Calculated properties

clean (111) facet of Cu, reaction Ru(EtCp)2 → Ru(EtCp)* + EtCp* (Ru(EtCp)2 = bis(ethylcyclopentadienyl)ruthenium) at a full inhibitor layer of aniline (bound by aniline → C6H6N* + ½ H2; 5.4 per nm²), 1.48 nm² cell, gas at 10 Pa by transition-state theory on r2SCAN+rVV10 (remark: not checked against measurements; a surface atom is drawn up, over an unknown barrier; from a constrained structure, not a true saddle; the final products' energy is unknown; with estimated vibrations) => log10 of the net rate per site in s⁻¹, ignoring competing reactions (150 °C) -39.8, log10 of the net rate per site in s⁻¹, ignoring competing reactions (250 °C) -32.3, log10 of the net rate per site in s⁻¹, ignoring competing reactions (350 °C) -27.2